DFT results

BaBe2(PO4)2 (space group P-3m1); r2SCAN; magnetic moment: 0.00 μB/atom
Ca4AsBr5 (space group C2/m); r2SCAN; computed band gap: 2.24 eV